Calculated properties

Within r²SCAN+rVV10, hexagonal Ti(10-10) on top of hexagonal MgTe(10-10) (remark: this method failed a lab check: work of separation) is found to have a work of separation of 1.70 J m⁻².
Fm-3m Pt(100) on Fm-3m LiH(100) was studied in r²SCAN+rVV10 (remark: this method failed a lab check: work of separation), where its work of separation equals 3.09 J m⁻².
Within r²SCAN+rVV10, hexagonal MoP(10-10) on top of cubic In2O3(100) is found to have a shortest nearest-neighbour distance across the interface of 1.57 Å and an interface dipole Δ of -0.320 eV.
Within r²SCAN+rVV10, tetragonal MnIr(110) on top of cubic C(110) (remark: this method failed a lab check: work of separation) is found to have a work of separation of 5.14 J m⁻².
hexagonal MoTe2(0001) on top of monoclinic ZnV2O6(201) was studied in r²SCAN+rVV10, where its work of separation equals 0.297 J m⁻², its shortest nearest-neighbour distance across the interface equals 3.02 Å and its interface dipole Δ equals -1.24 eV.
orthorhombic Sr3GeO(010) covered by tetragonal LiOH(001) was studied in r²SCAN+rVV10 with HSE06 band edges, where its valence-band offset (LiOH minus Sr3GeO) equals -5.41 eV and its conduction-band offset (LiOH minus Sr3GeO) equals 0.120 eV.
Within r²SCAN+rVV10, R-3 BiI3(01-12) on Cmc21 Si2N2O(110) is found to have a work of separation of 0.533 J m⁻², a shortest nearest-neighbour distance across the interface of 2.20 Å and an interface dipole Δ of -0.478 eV.
Within r²SCAN+rVV10 with HSE06 band edges, cubic BaS(100) covered by cubic GaSb(110) is found to have a valence-band offset (GaSb minus BaS) of 1.81 eV and a conduction-band offset (GaSb minus BaS) of -0.646 eV.
Within r²SCAN, cubic Fe6 H1 Si2 [No. 225] is found to have a compression modulus of 169 GPa.
Within r²SCAN+rVV10, a bilayer with PtSTe on top of MoSSe is found to have an interlayer adhesion energy of 16.0 meV Å⁻², a d_interlayer of 3.75 Å and an interface dipole Δ of -0.0532 eV.
Within r²SCAN+rVV10, orthorhombic BiInO3(100) on top of tetragonal BaTiO3(110) is found to have a work of separation of 2.30 J m⁻², a shortest nearest-neighbour distance across the interface of 2.01 Å and an interface dipole Δ of 0.174 eV.
Pnma HfSi(110) on Pmc21 AlGaN2(010) [wurtzite (10-10)], fit 2 was studied in r²SCAN+rVV10 with HSE06 band edges (remark: this method failed a lab check: a barrier's change between two metals on one substrate), where its n-type Schottky barrier height equals 1.87 eV and its p-type Schottky barrier height equals 2.51 eV.
cubic NaBr(100) on top of cubic GaSb(110) was studied in r²SCAN+rVV10, where its work of separation equals 0.228 J m⁻², its shortest nearest-neighbour distance across the interface equals 2.93 Å and its interface dipole Δ equals -0.897 eV.
Within r²SCAN+rVV10, tetragonal In(101) on top of cubic BaF2(111) (remark: this method failed a lab check: work of separation) is found to have a work of separation of 0.324 J m⁻².
Within r²SCAN+rVV10, cubic SrF2(111) on top of hexagonal CdS(0001)A, coincidence cell 2 is found to have a work of separation of 0.696 J m⁻², a shortest nearest-neighbour distance across the interface of 2.33 Å and an interface dipole Δ of -0.428 eV.
Within r²SCAN+rVV10 with HSE06 band edges, trigonal CaMg2N2(0001) covered by trigonal La2O2S(0001) is found to have a valence-band offset (La2O2S minus CaMg2N2) of -2.08 eV and a conduction-band offset (La2O2S minus CaMg2N2) of -1.30 eV.